Computed values

ZrSnGe2 (P21/c) was studied in r2SCAN meta-GGA, where its calculated energy gap equals 0.00 eV.
monoclinic CuHfO3 (P21) was studied in r2SCAN meta-GGA, where its calculated energy gap equals 0.86 eV.